Calculations on the first transition state in the aqueous cleavage of the Si-O bond of Si(CH3)(OH)2-OSiH3 (a cluster model of a low-k organosilicate) by water (no further explicit waters, etchant at 1 mol/L, associative path; at this point: Si-O forms) with ωB97M-V/SMD//B3LYP-D4 yield a Wiberg bond index of the Si–O bond to the leaving group of 0.60, a charge of the central Si in Knizia's intrinsic atomic orbital scheme of 1.80 e, an IAO charge on the leaving O of -1.03 e and a WBI(Si–O, forming) of 0.32.

Calculations on the fourth transition state in the aqueous cleavage of the Si-O bond of Si(NH2)3-OSiH3 (a cluster model of silicon oxynitride) by HF with HCl (3 further explicit waters, etchant at 1 mol/L, its parts already together, associative path; at this point: H transfer) with ωB97M-V/SMD//B3LYP-D4 yield a Wiberg bond index of the Si–O bond to the leaving group of 0.44, a charge of the central Si in Knizia's intrinsic atomic orbital scheme of 1.79 e and an IAO charge on the leaving O of -0.90 e.

With ωB97M-V/SMD//B3LYP-D4, we obtain for the third intermediate in the aqueous cleavage of the Si-O bond of Si(OH)2F-OH by HF with H3PO4 (3 further explicit waters, etchant at 1 mol/L, its parts already together, associative path; at this point: adduct) a Wiberg bond index of the Si–O bond to the leaving group of 0.41, a charge of the central Si in Knizia's intrinsic atomic orbital scheme of 1.99 e and an IAO charge on the leaving O of -0.71 e.

Calculations on IM2 in aqueous acid hydrolysis (H3O⁺) of the Si–O bond of the SiO2 model cluster Si(OSiH3)2F–OSiH3 (3 further explicit waters, etchant at 1 mol/L, associative path; at this point: adduct) with ωB97M-V/SMD//B3LYP-D4 yield a Wiberg bond index of the Si–O bond to the leaving group of 0.71, a charge of the central Si in Knizia's intrinsic atomic orbital scheme of 1.93 e and an IAO charge on the leaving O of -1.02 e.

Calculations on the TS1 structure on the aqueous-phase pathway for Si–O scission of Si(OH)3-OSi(OSiH3)3 (a molecular model of SiO2) by the HF2⁻ anion (3 further explicit waters, etchant at 1 mol/L, associative path; at this point: Si-F forms and H transfer) with ωB97M-V/SMD//B3LYP-D4 yield a Wiberg bond index of the Si–O bond to the leaving group of 0.67, a charge of the central Si in Knizia's intrinsic atomic orbital scheme of 1.92 e, an IAO charge on the leaving O of -1.01 e and a WBI(Si–F, forming) of 0.18.

Calculations on the initial intermediate in aqueous-phase Si–O bond breaking by OH⁻ in the SiF3–OSiH3 cluster model of SiO2 (4 further explicit waters, etchant at 1 mol/L, associative path; at this point: adduct) with ωB97M-V/SMD//B3LYP-D4 yield a Wiberg bond index of the Si–O bond to the leaving group of 0.67, a charge of the central Si in Knizia's intrinsic atomic orbital scheme of 1.99 e and an IAO charge on the leaving O of -1.03 e.

Calculations on the second intermediate in the aqueous cleavage of the Si-O bond of Si(OH)F2-OSiH3 (a cluster model of SiO2) by H3PO4 (4 further explicit waters, etchant at 1 mol/L, associative path; at this point: adduct) with ωB97M-V/SMD//B3LYP-D4 yield a Wiberg bond index of the Si–O bond to the leaving group of 0.42, a charge of the central Si in Knizia's intrinsic atomic orbital scheme of 1.98 e and an IAO charge on the leaving O of -0.85 e.

With ωB97M-V/SMD//B3LYP-D4, we obtain for the sixth transition state in the aqueous cleavage of the Si-O bond of Si(NH2)2(OH)-OSiH3 (a cluster model of silicon oxynitride) by water (helped by NH3) (3 further explicit waters, etchant at 1 mol/L, associative path; at this point: Si-O breaks) a Wiberg bond index of the Si–O bond to the leaving group of 0.08, a charge of the central Si in Knizia's intrinsic atomic orbital scheme of 1.83 e and an IAO charge on the leaving O of -1.08 e.

Calculations on the first intermediate in the aqueous cleavage of the Si-O bond of SiF-O at a bridgehead of the cage Si(OSiH2O)3SiH (a cluster model of SiO2) by HF with H3O⁺ (3 further explicit waters, etchant at 1 mol/L, its parts already together, associative path; at this point: adduct) with ωB97M-V/SMD//B3LYP-D4 yield a Wiberg bond index of the Si–O bond to the leaving group of 0.49, a charge of the central Si in Knizia's intrinsic atomic orbital scheme of 1.95 e and an IAO charge on the leaving O of -0.97 e.

Calculations on the first intermediate in the aqueous cleavage of the Si-O bond of Si(OH)3-OSi(CH3)3 (a cluster model of a silylated oxide or low-k film) by HF with H3O⁺ (3 further explicit waters, etchant at 1 mol/L, its parts already together, associative path; at this point: adduct) with ωB97M-V/SMD//B3LYP-D4 yield a Wiberg bond index of the Si–O bond to the leaving group of 0.66, a charge of the central Si in Knizia's intrinsic atomic orbital scheme of 1.93 e, an IAO charge on the leaving O of -0.98 e and a Si–F Wiberg index for the newly created bond of 0.53.

With ωB97M-V/SMD//B3LYP-D4, we obtain for the first transition state in the aqueous cleavage of the Si-O bond of SiF3-OTi(OH)3 (a cluster model of a silicate of Ti) by H3PO4 (3 further explicit waters, etchant at 1 mol/L, associative path; at this point: Si-O forms) a Wiberg bond index of the Si–O bond to the leaving group of 0.80, a charge of the central Si in Knizia's intrinsic atomic orbital scheme of 2.04 e, an IAO charge on the leaving O of -0.90 e and a WBI(Si–O, forming) of 0.24.

With ωB97M-V/SMD//B3LYP-D4, we obtain for Si(OSiH3)(OH)2-OSiH3 + H3O⁺ (aq), TS3 of acid hydrolysis of Si-O, SiO2 cluster model (6 further explicit waters, etchant at 1 mol/L, associative path; at this point: Si-O breaks and H transfer) a Wiberg bond index of the Si–O bond to the leaving group of 0.34, a charge of the central Si in Knizia's intrinsic atomic orbital scheme of 1.88 e and an IAO charge on the leaving O of -0.84 e.

Calculations on aqueous Si(CH3)2-O in the ring Si(CH3)2O(SiH2O)3 (before reaction begins at the bond denoted by the dash) with ωB97M-V/SMD//B3LYP-D4 yield a Wiberg bond index of the Si–O bond to the leaving group of 0.71, a charge of the central Si in Knizia's intrinsic atomic orbital scheme of 1.72 e, an IAO charge on the leaving O of -1.01 e, an E(HOMO) of -10.355 eV and a LUMO energy (may be a diffuse state) of 0.922 eV.

With ωB97M-V/SMD//B3LYP-D4, we obtain for INT2 for cleavage of the Si-O bond of the SiO2 model cluster SiF3-OSi(OH)3 by F⁻ in aqueous solution (2 further explicit waters, etchant at 1 mol/L, associative path; at this point: adduct) a Wiberg bond index of the Si–O bond to the leaving group of 0.56, a charge of the central Si in Knizia's intrinsic atomic orbital scheme of 1.98 e and an IAO charge on the leaving O of -1.04 e.

Calculations on the first intermediate in the aqueous cleavage of the Si-O bond of Si(CH3)F2-OSiH3 (a cluster model of a low-k organosilicate) by acid hydrolysis with H3O⁺ (3 further explicit waters, etchant at 1 mol/L, associative path; at this point: adduct) with ωB97M-V/SMD//B3LYP-D4 yield a Wiberg bond index of the Si–O bond to the leaving group of 0.67, a charge of the central Si in Knizia's intrinsic atomic orbital scheme of 1.89 e and an IAO charge on the leaving O of -0.98 e.